[optB88-vdW//rev-vdW-DF2] HCOO on the (111) face of rhodium precovered by N,N′-dimethylacetamidinate at 2.5 per nm², 1.57 nm² cell, Me-amd: N,N'-dimethylacetamidinate (remark: the same calculation in rev-vdW-DF2 missed its lab check on clean surfaces): E_form (ref. H₂O(g), CH₄(g), H₂(g)) = 0.82 eV